Crystal & Space group & Functional & Calculated bandgap [eV] \\
\hline
ZnC$_{4}$N$_{6}$ & Pnma, #62 & GW (G0W0@r²SCAN) & 7.7 \\
Ba$_{2}$CrO$_{4}$ (barium chromium oxide) & P2$_{1}$/c, #14 & HSE06 & 3.4 \\